Calculated properties

Ba5ZnIn4 (P4/mmm) by r2SCAN => bandwidth of hyperbolic dispersion 0.00 eV, mean ε2 over 800–2500 nm (interband only, no Drude term) 25